When nickel grain-boundary diffusion along the CSL Σ5 (210)[001] symmetric tilt boundary in face-centred cubic silver is calculated with GGA-PBEsol (remark: the same calculation in r2SCAN missed its lab check; may depend on the cell's width), the Em of the Ni interstitial/interstitialcy along [001] is 0.79 eV and the Em of the Ni interstitial/interstitialcy along [12̄0] is 0.90 eV.